## surface reaction HF(a) → F(a) + H(a) over Al-terminated Al3Ta(110) precovered by F at 17.2 per nm², in-plane cell area 1.4 nm²
harmonic transition-state theory on optB88-vdW//rev-vdW-DF2 results
remark: the same calculation in rev-vdW-DF2 missed its lab check on clean surfaces' barriers; the surface itself rearranges; the layer rearranges into a lower form than its reference; the layer has a lower arrangement that the search missed; counts from the reactant's rearranged layer; the top may be too high, as its layer is in a higher form than the reactant's; may include a further rebuilding of the surface; the layer is metastable
log10(kf/s⁻¹) at 200 °C: 0.0
log10(kf/s⁻¹) at 300 °C: 2.3
log10(kf/s⁻¹) at 400 °C: 3.9
log10 of the reverse rate coefficient in s⁻¹ per surface site at 300 °C, for unit coverages of the reacting species: -7.5

## the reaction HCOOH* → HCOO* + H* on Rh(111) precovered with 2.5 Me-amd per nm², 1.57 nm² cell, Me-amd: N,N'-dimethylacetamidinate
harmonic transition-state theory on optB88-vdW//rev-vdW-DF2 results
remark: the same calculation in rev-vdW-DF2 missed its lab check on clean surfaces' barriers
log10(kf/s⁻¹) at 200 °C: 9.0
log10(kf/s⁻¹) at 300 °C: 9.5
log10(kf/s⁻¹) at 400 °C: 9.9
log10 of the reverse rate coefficient in s⁻¹ per surface site at 300 °C, for unit coverages of the reacting species: 5.7

## the reaction Ni(iPr-dad)* → Ni(CH3CH(CH3)NCHCHNC(CH3)CH3)* + H* on Ni/Si-terminated NiSi(010) (axes b < a < c), iPr-dad: 1,4-diisopropyl-1,4-diazabutadiene
harmonic transition-state theory on r2SCAN+rVV10//rev-vdW-DF2 results
remark: the same calculation in rev-vdW-DF2 missed its lab check on barriers; the surface itself rearranges
log10(kf/s⁻¹) at 200 °C: 6.7
log10(kf/s⁻¹) at 300 °C: 7.7
log10(kf/s⁻¹) at 400 °C: 8.4

## the reaction Ru(Me-amd)2(CO)2* → Ru(Me-amd)2(CO)* + CO* on Al-terminated RuAl(100) precovered with 1.9 Me-amd per nm², 1.61 nm² cell, Me-amd: N,N'-dimethylacetamidinate
harmonic transition-state theory on optB88-vdW//rev-vdW-DF2 results
remark: the same calculation in rev-vdW-DF2 missed its lab check on clean surfaces' barriers; DFT didn't follow the whole path; may be too fast, as any rise to the separated fragments isn't counted
log10(kf/s⁻¹) at 200 °C: 3.9
log10(kf/s⁻¹) at 300 °C: 5.6
log10(kf/s⁻¹) at 400 °C: 6.8